{"compound": "L12 MgAg3", "space_group": "Pm-3m", "system": "(111) surface, 7.1 Å film", "method": "DFT-LDA", "work function [eV]": 4.56}
{"compound": "ordered In0.5Al0.5Se", "system": "two-dimensional crystal", "method": "DFT (PBEsol)", "ionization energy [eV]": 5.32}